Simulation summary

With r²SCAN, we obtain for orthorhombic GaY2As in Cmcm a field gradient Vzz (Ga) of -4.78 ×10²¹ V/m², a field gradient's asymmetry (Ga) of 0.37, a quadrupole coupling size (Ga) of 19.8 MHz, a highest NQR line (Ga) of 10.1 MHz, a field gradient Vzz (As) of -3.08 ×10²¹ V/m² and a field gradient's asymmetry (As) of 0.32.

With r²SCAN, we obtain for monoclinic Pt4Ca3Ba2 in P21/c a field gradient Vzz (Ba) of -4.15 ×10²¹ V/m², a field gradient's asymmetry (Ba) of 0.37, a quadrupole coupling size (Ba) of 23.7 MHz and a highest NQR line (Ba) of 12.1 MHz.

Calculations on triclinic C16H19NO2S in P-1 with r²SCAN+rVV10 yield a field gradient Vzz (N) of -9.85 ×10²¹ V/m², a field gradient's asymmetry (N) of 0.30, a quadrupole coupling size (N) of 4.87 MHz, a highest NQR line (N) of 4.02 MHz, a field gradient Vzz (S) of 3.54 ×10²¹ V/m² and a field gradient's asymmetry (S) of 0.32.

Calculations on monoclinic Ga2Cu2Ba3 in C2/m with r²SCAN yield a field gradient Vzz (Cu) of 5.08 ×10²¹ V/m², a field gradient's asymmetry (Cu) of 0.15, a quadrupole coupling size (Cu) of 27.0 MHz, a highest NQR line (Cu) of 13.6 MHz, a field gradient Vzz (Ga) of -4.47 ×10²¹ V/m² and a field gradient's asymmetry (Ga) of 0.28.

Calculations on trigonal Cu2CaSrSi2 in P-3m1 with r²SCAN yield a field gradient Vzz (Si) of -1.00 ×10²¹ V/m² and a field gradient's asymmetry (Si) of 0.00.

With r²SCAN, we obtain for cubic Sn4Ni3Th3 in I-43d a field gradient Vzz (Th) of 13.3 ×10²¹ V/m², a field gradient's asymmetry (Th) of 0.00, a quadrupole coupling size (Th) of 1002 MHz, a highest NQR line (Th) of 301 MHz, a field gradient Vzz (Ni) of -0.30 ×10²¹ V/m² and a field gradient's asymmetry (Ni) of 0.00.

Calculations on alpha-quartz beryllium difluoride with r²SCAN yield a field gradient Vzz (Be) of 0.036 ×10²¹ V/m², a field gradient's asymmetry (Be) of 0.64, a quadrupole coupling size (Be) of 0.046 MHz, a highest NQR line (Be) of 0.025 MHz, a field gradient Vzz (F) of 10.0 ×10²¹ V/m² and a field gradient's asymmetry (F) of 0.23.

With r²SCAN+rVV10, we obtain for triclinic ZrTe4Cl6 in P-1 a field gradient Vzz (Zr) of -3.32 ×10²¹ V/m², a field gradient's asymmetry (Zr) of 0.43, a quadrupole coupling size (Zr) of 14.1 MHz and a highest NQR line (Zr) of 4.10 MHz.

Calculations on SnSbF5 in Cc with r²SCAN yield a field gradient Vzz (Sn) of -17.8 ×10²¹ V/m², a field gradient's asymmetry (Sn) of 0.27, a field gradient Vzz (Sb) of -38.5 ×10²¹ V/m², a field gradient's asymmetry (Sb) of 0.26, a quadrupole coupling size (Sb) of 506 MHz and a highest NQR line (Sb) of 150 MHz.

With r²SCAN, we obtain for SrAg2Al in Pnma a field gradient Vzz (Sr) of 3.34 ×10²¹ V/m², a field gradient's asymmetry (Sr) of 0.65, a quadrupole coupling size (Sr) of 24.6 MHz, a highest NQR line (Sr) of 3.96 MHz, a field gradient Vzz (Ag) of 10.6 ×10²¹ V/m² and a field gradient's asymmetry (Ag) of 0.96.

Calculations on orthorhombic Rh3BaSi2 in Imma with r²SCAN yield a field gradient Vzz (Ba) of 22.6 ×10²¹ V/m², a field gradient's asymmetry (Ba) of 0.09, a quadrupole coupling size (Ba) of 129 MHz, a highest NQR line (Ba) of 64.4 MHz, a field gradient Vzz (Si) of -3.08 ×10²¹ V/m² and a field gradient's asymmetry (Si) of 0.71.

With r²SCAN+rVV10, we obtain for RuOF2 in Pca21 a field gradient Vzz (Ru) of 9.06 ×10²¹ V/m², a field gradient's asymmetry (Ru) of 0.27, a quadrupole coupling size (Ru) of 101 MHz, a highest NQR line (Ru) of 29.8 MHz, a field gradient Vzz (O) of -6.64 ×10²¹ V/m² and a field gradient's asymmetry (O) of 0.46.

Calculations on monoclinic SnI3Cl in P21 with r²SCAN+rVV10 yield a field gradient Vzz (Sn) of 2.78 ×10²¹ V/m², a field gradient's asymmetry (Sn) of 0.72, a field gradient Vzz (Cl) of 22.3 ×10²¹ V/m², a field gradient's asymmetry (Cl) of 0.05, a quadrupole coupling size (Cl) of 44.1 MHz and a highest NQR line (Cl) of 22.0 MHz.

Calculations on rhombohedral Mn9Ta2Sc in R-3m with r²SCAN yield a field gradient Vzz (Sc) of -0.91 ×10²¹ V/m², a field gradient's asymmetry (Sc) of 0.62, a quadrupole coupling size (Sc) of 4.83 MHz, a highest NQR line (Sc) of 0.993 MHz, a field gradient Vzz (Ta) of -3.44 ×10²¹ V/m² and a field gradient's asymmetry (Ta) of 0.71.

Calculations on monoclinic La2CaSe4 in P2/m with r²SCAN+rVV10 yield a field gradient Vzz (Ca) of -1.24 ×10²¹ V/m², a field gradient's asymmetry (Ca) of 0.18, a quadrupole coupling size (Ca) of 1.22 MHz and a highest NQR line (Ca) of 0.261 MHz.

Calculations on NaAuH3 in P-1 with r²SCAN+rVV10 yield a field gradient Vzz (Na) of 0.82 ×10²¹ V/m², a field gradient's asymmetry (Na) of 0.23, a quadrupole coupling size (Na) of 2.07 MHz and a highest NQR line (Na) of 1.04 MHz.

Calculations on monoclinic Sn2SrGeBr8 in P2/m with r²SCAN+rVV10 yield a field gradient Vzz (Sr) of -2.12 ×10²¹ V/m², a field gradient's asymmetry (Sr) of 0.85, a quadrupole coupling size (Sr) of 15.7 MHz, a highest NQR line (Sr) of 2.45 MHz, a field gradient Vzz (Sn) of -1.43 ×10²¹ V/m² and a field gradient's asymmetry (Sn) of 0.36.

Calculations on monoclinic Cu2F5 in C2/c with r²SCAN yield a field gradient Vzz (Cu) of -11.3 ×10²¹ V/m², a field gradient's asymmetry (Cu) of 0.15, a quadrupole coupling size (Cu) of 60.0 MHz and a highest NQR line (Cu) of 30.1 MHz.

Calculations on monoclinic Ga2Ag2Mg5 in C2/m with r²SCAN yield a field gradient Vzz (Ag) of 2.52 ×10²¹ V/m², a field gradient's asymmetry (Ag) of 0.49, a field gradient Vzz (Ga) of 4.02 ×10²¹ V/m², a field gradient's asymmetry (Ga) of 0.24, a quadrupole coupling size (Ga) of 16.6 MHz and a highest NQR line (Ga) of 8.39 MHz.

Calculations on orthorhombic strontium tantalum oxynitride in Pmn21 with r²SCAN yield a field gradient Vzz (Ta) of 11.9 ×10²¹ V/m², a field gradient's asymmetry (Ta) of 0.90, a quadrupole coupling size (Ta) of 914 MHz, a highest NQR line (Ta) of 179 MHz, a field gradient Vzz (N) of -3.00 ×10²¹ V/m² and a field gradient's asymmetry (N) of 0.37.

With r²SCAN+rVV10, we obtain for orthorhombic ZnY2Sb in Amm2 a field gradient Vzz (Zn) of -2.97 ×10²¹ V/m², a field gradient's asymmetry (Zn) of 0.85, a quadrupole coupling size (Zn) of 8.77 MHz, a highest NQR line (Zn) of 2.38 MHz, a field gradient Vzz (Sb) of -7.83 ×10²¹ V/m² and a field gradient's asymmetry (Sb) of 0.41.

Calculations on rhombohedral InAu4Mg2Y in R-3m with r²SCAN yield a field gradient Vzz (Y) of -2.32 ×10²¹ V/m², a field gradient's asymmetry (Y) of 0.00, a field gradient Vzz (Mg) of 1.70 ×10²¹ V/m², a field gradient's asymmetry (Mg) of 0.00, a quadrupole coupling size (Mg) of 8.20 MHz and a highest NQR line (Mg) of 2.46 MHz.

Calculations on monoclinic MnCu2S3 in C2/m with r²SCAN yield a field gradient Vzz (Mn) of -1.77 ×10²¹ V/m², a field gradient's asymmetry (Mn) of 0.48, a quadrupole coupling size (Mn) of 14.1 MHz and a highest NQR line (Mn) of 4.07 MHz.

With r²SCAN, we obtain for hexagonal RhSr3N3 in P63/m a field gradient Vzz (N) of -3.91 ×10²¹ V/m², a field gradient's asymmetry (N) of 0.47, a quadrupole coupling size (N) of 1.93 MHz and a highest NQR line (N) of 1.68 MHz.